When a (110) film of Fe₃Al (roughly 8 angstroms thick) is calculated with DFT-PBE, the vacuum work function is 4.7 eV.